Task: estimate the derived from G0W0 from r2SCAN (with r2SCAN's spin-orbit coupling added) result for trigonal ZnBaSbH in P3m1.
Answer: calculated absolute difference between the G0W0+SOC band gap and 1.7 eV 0.03 eV